| Compound | Space group | Functional | Result |
|---|---|---|---|
| Se3Ta2 | P21/m | GGA-PBEsol | mean distance from Se to its 3 nearest neighbours 2.601 Å |
| NbSeTe | Cm | r2SCAN+D3(BJ) | mean distance from Se to its 3 nearest neighbours 2.595 Å; mean distance from Te to its 3 nearest neighbours 2.802 Å |
| Se4Sn2Te2Ti | C2/m | rev-vdW-DF2 | mean distance from Se to its 3 nearest neighbours 2.724 Å; mean distance from Te to its 3 nearest neighbours 2.921 Å |
| K2O8SSe | P1 | r2SCAN meta-GGA | mean distance from Se to its 3 nearest neighbours 1.623 Å |
| HfSe6TiZr | Cm | r2SCAN+D3(BJ) | mean distance from Se to its 3 nearest neighbours 2.635 Å |